monoclinic ZnGaInO4 [P2/m], defect pair of an interstitial fluorine atom and an interstitial fluorine atom (F_i–F_i), Ga and Zn ordered in rows, charge -1, spin 1/2, about Cs symmetry, nucleus: O with 2 Zn at 1.91 to 2.04 Å and 2 Ga at 1.93 to 2.05 Å, 2.44 Å from the atom with the most spin, mean of 2 alike; PBEsol on HSE06 geometries (remark: this charge is never the stable one); isotropic hyperfine parameter a for ¹⁷O: -8.39 MHz; ¹⁷O anisotropic HFCC A_aniso (A∥ = A_iso + 2A_aniso): -14.0 MHz; electric quadrupole interaction constant eQV_zz/h of O-17: -1.45 MHz; ∫(ρ↑ − ρ↓) dV over the atom's Voronoi cell: 0.082 electrons
low-cristobalite SiO2 (101) facet terminated by single silanols at 4.9/nm², O atom (in C2H8HfInO3; bonded to H, Hf and In) of the adsorbed product of the step Hf-O-H* + InMe3 → Hf-O-InMe2* + CH4 (earlier: HfCl4 binds at O-H and loses Cl as HCl, then H2O replaces the grafted group's Cl with OH, releasing HCl (three times)), at a coverage of 0.61/nm²; PBEsol ΔSCF on r²SCAN+rVV10 geometries (remark: its lab check passed, but had no case like this; the product may have lower forms); BE(O 1s) relative to E_vac of the surface prior to adsorption (single-line experimental calibration): 538.10 eV; O 1s BE shift from the substrate signal: 0.16 eV